Formula  Space group  System  Theory  Remark  Result
Ti(TeO$_3$)$_2$  No. 14  electrons as charge carriers  r2SCAN + spin-orbit coupling  -  Seebeck coefficient at 600 K (doping 1e+18 per cm³) -703 μV/K; Seebeck coefficient at 600 K (doping 1e+19 per cm³) -506 μV/K; Seebeck coefficient at 600 K (doping 1e+20 per cm³) -316 μV/K; Seebeck coefficient at 600 K (doping 1e+21 per cm³) -152 μV/K
UH₁₂C₈O₆  #2  p-type conduction  r2SCAN + spin-orbit coupling  -  Seebeck coefficient at 600 K (doping 1e+18 per cm³) 751 μV/K; Seebeck coefficient at 600 K (doping 1e+19 per cm³) 553 μV/K; Seebeck coefficient at 600 K (doping 1e+20 per cm³) 354 μV/K; Seebeck coefficient at 600 K (doping 1e+21 per cm³) 155 μV/K
SrCaZnSb$_2$  No. 36  p-type conduction  HSE06 + spin-orbit coupling  -  Seebeck coefficient at 600 K (doping 1e+18 per cm³) 354 μV/K; Seebeck coefficient at 600 K (doping 1e+19 per cm³) 254 μV/K; Seebeck coefficient at 600 K (doping 1e+20 per cm³) 114 μV/K
Ba$_2$InGaS$_5$  No. 36  p-type conduction  r2SCAN + spin-orbit coupling  -  Seebeck coefficient at 600 K (doping 1e+18 per cm³) 652 μV/K; Seebeck coefficient at 600 K (doping 1e+19 per cm³) 454 μV/K; Seebeck coefficient at 600 K (doping 1e+20 per cm³) 263 μV/K; Seebeck coefficient at 600 K (doping 1e+21 per cm³) 109 μV/K
K$_2$H$_7$P$_3$O$_9$  No. 2  electrons as charge carriers  HSE06 + spin-orbit coupling  -  Seebeck coefficient at 600 K (doping 1e+18 per cm³) -716 μV/K; Seebeck coefficient at 600 K (doping 1e+19 per cm³) -518 μV/K; Seebeck coefficient at 600 K (doping 1e+20 per cm³) -318 μV/K; Seebeck coefficient at 600 K (doping 1e+21 per cm³) -113 μV/K
Ba$_2$La$_2$O$_5$  No. 62  electrons as charge carriers  HSE06 + spin-orbit coupling  -  Seebeck coefficient at 600 K (doping 1e+18 per cm³) -497 μV/K; Seebeck coefficient at 600 K (doping 1e+19 per cm³) -301 μV/K; Seebeck coefficient at 600 K (doping 1e+20 per cm³) -126 μV/K
Ag$_2$MgInF$_7$ weberite  -  p-type conduction  HSE06 + spin-orbit coupling  The holes are so heavy that they may hop rather than move in bands, which the calculation assumes  Seebeck coefficient at 600 K (doping 1e+18 per cm³) 861 μV/K; Seebeck coefficient at 600 K (doping 1e+19 per cm³) 663 μV/K; Seebeck coefficient at 600 K (doping 1e+20 per cm³) 464 μV/K; Seebeck coefficient at 600 K (doping 1e+21 per cm³) 263 μV/K
NiAs-type MgSe  -  p-type conduction  r2SCAN + spin-orbit coupling  -  Seebeck coefficient at 600 K (doping 1e+18 per cm³) 656 μV/K; Seebeck coefficient at 600 K (doping 1e+19 per cm³) 459 μV/K; Seebeck coefficient at 600 K (doping 1e+20 per cm³) 271 μV/K; Seebeck coefficient at 600 K (doping 1e+21 per cm³) 112 μV/K
PbBrCl  No. 62  electrons as charge carriers  HSE06 + spin-orbit coupling  -  Seebeck coefficient at 600 K (doping 1e+18 per cm³) -743 μV/K; Seebeck coefficient at 600 K (doping 1e+19 per cm³) -545 μV/K; Seebeck coefficient at 600 K (doping 1e+20 per cm³) -347 μV/K; Seebeck coefficient at 600 K (doping 1e+21 per cm³) -157 μV/K
BaGeN$_2$  No. 64  electrons as charge carriers  HSE06 + spin-orbit coupling  -  Seebeck coefficient at 600 K (doping 1e+18 per cm³) -454 μV/K; Seebeck coefficient at 600 K (doping 1e+19 per cm³) -261 μV/K; Seebeck coefficient at 600 K (doping 1e+20 per cm³) -112 μV/K; Seebeck coefficient at 600 K (doping 1e+21 per cm³) -84 μV/K
Sr(NO$_3$)$_2$  No. 205  p-type conduction  HSE06 + spin-orbit coupling  The holes are so heavy that they may hop rather than move in bands, which the calculation assumes  Seebeck coefficient at 600 K (doping 1e+18 per cm³) 837 μV/K; Seebeck coefficient at 600 K (doping 1e+19 per cm³) 638 μV/K; Seebeck coefficient at 600 K (doping 1e+20 per cm³) 440 μV/K; Seebeck coefficient at 600 K (doping 1e+21 per cm³) 240 μV/K
ZrGeSe₃S  #36  n-type conduction  HSE06 + spin-orbit coupling  -  Seebeck coefficient at 600 K (doping 1e+18 per cm³) -634 μV/K; Seebeck coefficient at 600 K (doping 1e+19 per cm³) -436 μV/K; Seebeck coefficient at 600 K (doping 1e+20 per cm³) -247 μV/K; Seebeck coefficient at 600 K (doping 1e+21 per cm³) -81 μV/K